Simulation summary

Compound; Symmetry; Theory; Result
K4Ca(CN2)3; Im-3m; r2SCAN; "avg. Bader vol. (K) 18.3 Å³; avg. Bader vol. (Ca) 12.9 Å³; avg. Bader vol. (C) 8.0 Å³; avg. Bader vol. (N) 18.7 Å³"
PtGeTe; Pbca, no. 61; r2SCAN; "avg. Bader vol. (Pt) 21.8 Å³; avg. Bader vol. (Ge) 16.2 Å³; avg. Bader vol. (Te) 25.8 Å³"
TaVW6; P4/mmm, no. 123; r2SCAN; "avg. Bader vol. (Ta) 13.7 Å³; avg. Bader vol. (V) 10.2 Å³; avg. Bader vol. (W) 17.0 Å³"
TiRh6Al; P4/mmm, no. 123; r2SCAN; "avg. Bader vol. (Ti) 8.8 Å³; avg. Bader vol. (Rh) 16.0 Å³; avg. Bader vol. (Al) 5.5 Å³"
PtAuSn4; P4/mmm, no. 123; r2SCAN; "avg. Bader vol. (Pt) 25.2 Å³; avg. Bader vol. (Au) 25.4 Å³; avg. Bader vol. (Sn) 23.4 Å³"
Y2AgZn4Ga3; P-4m2, no. 115; r2SCAN; "avg. Bader vol. (Y) 16.8 Å³; avg. Bader vol. (Ag) 21.1 Å³; avg. Bader vol. (Zn) 17.1 Å³; avg. Bader vol. (Ga) 19.9 Å³"
SrMgZn; P-62m, no. 189; r2SCAN; "avg. Bader vol. (Sr) 22.1 Å³; avg. Bader vol. (Mg) 17.1 Å³; avg. Bader vol. (Zn) 44.1 Å³"
C6H4ClN3O4; P2_1, no. 4; r2SCAN+rVV10; "avg. Bader vol. (C) 8.9 Å³; avg. Bader vol. (H) 3.8 Å³; avg. Bader vol. (O) 16.0 Å³; avg. Bader vol. (N) 9.9 Å³; avg. Bader vol. (Cl) 27.8 Å³"
BaEr2Se4; Pnma, no. 62; r2SCAN+rVV10; "avg. Bader vol. (Ba) 26.5 Å³; avg. Bader vol. (Er) 15.7 Å³; avg. Bader vol. (Se) 34.5 Å³"
LaRhSb; Pnma, no. 62; r2SCAN; "avg. Bader vol. (La) 22.0 Å³; avg. Bader vol. (Rh) 22.8 Å³; avg. Bader vol. (Sb) 25.7 Å³"
C9H8N2O6; P-1, no. 2; r2SCAN+rVV10; "avg. Bader vol. (C) 8.5 Å³; avg. Bader vol. (H) 4.4 Å³; avg. Bader vol. (O) 16.2 Å³; avg. Bader vol. (N) 9.6 Å³"
Ba3Zr2MoO9; C2/m, no. 12; r2SCAN+U; "avg. Bader vol. (Ba) 22.1 Å³; avg. Bader vol. (Zr) 9.9 Å³; avg. Bader vol. (Mo) 10.4 Å³; avg. Bader vol. (O) 13.4 Å³"